Computed values

We ran finite-field PBEsol on those unreacted O-H bonds that were held in place (6 per cell) around the step O-H* + Si2Cl6 → O-Si(SiCl3)Cl2* + HCl (SiCl3 = trichlorosilyl) on amorphous InGaZnO4 with 6.9 OH per nm² (1.2 nm² cell) (remark: not checked against measurements; one small patch, and a learned potential made the glass; the product may have lower forms; each bond is taken as a local mode) and found that its ΣI_IR of their stretches (after the step, E ∥ surface normal) is 107 km/mol.
When those unreacted O-H bonds that were held in place (4 per cell) around the step O-HfCl3* + H2O → O-HfCl2(OH)* + HCl (earlier: HfCl4 binds at O-H and loses Cl as HCl) on α-cristobalite SiO₂(101) with a single-silanol density of 4.9 nm⁻² (1.6 nm² cell) is calculated with finite-field PBEsol (remark: not checked against measurements; the product may have lower forms; each bond is taken as a local mode), the ΣI_IR of their stretches (after the step, E ∥ surface normal) is 204 km/mol.
When those unreacted O-H bonds that were held in place (2 per cell) around the step O-H* + O-MoO2Cl* → (O)2MoO2* + HCl (earlier: MoO2Cl2 binds at O-H and loses Cl as HCl) on hydroxylated m-HfO₂(1̄11) with 2.3 terminal and 2.3 bridging OH groups per nm² (1.3 nm² cell) is calculated with finite-field PBEsol (remark: not checked against measurements; other bonds also changed, which the equation doesn't show; the product may have lower forms; each bond is taken as a local mode), the ΣI_IR of their stretches (after the step, E ∥ surface normal) is 46 km/mol.
We ran finite-field PBEsol on those unreacted Si-H bonds that were held in place (9 per cell) around the step SiH4(g) → SiH3* + H* (at two bonded surface atoms (bare Ge and bare Ge)) on otherwise H-covered Si(110) (1.3 nm² cell) (remark: not checked against measurements; the product may have lower forms; each bond is taken as a local mode) and found that its ΣI_IR of their stretches (after the step, E ∥ surface normal) is 55 km/mol.